Calculated properties

Within RPBE ΔSCF on r2SCAN+rVV10 geometries, a surface Mo atom (bonded to H and 10 Mo, and to C of the adsorbate; level with the adsorbate-free surface's top heavy atom; one of 3 alike) beside intact adsorbed Hf(MeCp)2Me(OMe) on bare Mo(110) surface (θ = 0.65 nm⁻²) (remark: its lab check passed, but had no case like this; partly dissociated, with a bond stretched by over 18%; at best metastable, as a reacted form is lower) is found to have a Mo 3d5/2 core-level binding energy (CLBE, Fermi-level reference, aligned to one measured peak) of 227.66 eV and an EB(Mo 3d5/2) − EB(substrate Mo 3d5/2) of -0.24 eV.